DFT results

RuO4 adsorbed on dehydrated surface of amorphous SiO2 bearing strained, exposed Si centers and 1.4 free OH groups per square nanometer (1.45 nm² of surface per supercell) was studied in r2SCAN+rVV10 (remark: one patch of a glass that a learned potential made; the slab has a lower form), where its d(O_ads–Si_surf), shortest equals 1.75 angstrom, its d(Ru_ads–O_surf), shortest equals 2.29 angstrom, its maximum Ru-O bond strain in the molecule on adsorption equals 7 % and its net charge of the adsorbed molecule by Bader charge analysis equals -0.19 e.
Within r2SCAN+rVV10, (cyclopentadienyl)trimethoxohafnium adsorbed on amorphous Si3N4 with 4.3 NH2 and 4.3 NH per nm² (1.16 nm² cell) (remark: one patch of a glass that a learned potential made; the slab has a lower form) is found to have a d(O_ads–Si_surf), shortest of 1.86 angstrom, a d(Hf_ads–N_surf), shortest of 2.36 angstrom, a d(O_ads–H_surf), shortest of 2.13 angstrom, a maximum Hf-O bond strain in the molecule on adsorption of 12 % and a net charge of the adsorbed molecule by Bader charge analysis of -0.14 e.
RuO4 adsorbed on bare NiSi(010), in the setting Pnma, whose b is the shortest axis (1.13 nm² cell) was studied in r2SCAN+rVV10 (remark: the adsorbed molecule has a nearly broken bond; the slab has a lower form), where its d(O_ads–Si_surf), shortest equals 1.60 angstrom, its d(O_ads–Ni_surf), shortest equals 1.84 angstrom, its d(Ru_ads–Si_surf), shortest equals 2.56 angstrom, its maximum Ru-O bond strain in the molecule on adsorption equals 23 % and its net charge of the adsorbed molecule by Bader charge analysis equals -3.51 e.